Computed values

formula & space group & theory & remark & Fermi surface area summed over both spins [Å⁻²] & mean Fermi velocity [×10⁵ m/s] & density of states at the Fermi level [states/(eV atom)] \\
\hline
tetragonal LaCu₂Si₂ & I4/mmm, no. 139 & TASK & not checked against measurements & 19.8 & 8.24 & 0.267 \\
orthorhombic Nb₃B₄ & Immm, no. 71 & TASK & not checked against measurements & 28.9 & 7.70 & 0.260 \\